1. Rh (space group Fm$\bar{3}$m), silver impurity atom on the (111) facet, unreconstructed, with the B step (close-packed, with a triangular microfacet), on the vicinal (332) surface with terraces 12.3 Å wide, one Ag per 8.0 Å of step, with Ag in place of a top-layer Rh atom in the terrace's middle: PBEsol (remark: converged only to about 0.04 eV) change in the work function from the clean surface's 0.00 eV
2. Cu (space group Fm$\bar{3}$m), germanium impurity atom on the (111) facet, unreconstructed, with the B step (close-packed, with a triangular microfacet), on the vicinal (332) surface with terraces 11.7 Å wide, one Ge per 7.6 Å of step, with Ge in place of a top-layer Cu atom at the step's foot: PBEsol (remark: converged only to about 0.04 eV) change in the work function from the clean surface's 0.07 eV
3. Ir (space group Fm$\bar{3}$m), silver impurity atom on the (111) facet, unreconstructed, with the B step (close-packed, with a triangular microfacet), on the vicinal (332) surface with terraces 12.5 Å wide, one Ag per 8.1 Å of step, with Ag as an adatom on the terrace, in an fcc hollow: PBEsol (remark: converged only to about 0.04 eV) change in the work function from the clean surface's -0.62 eV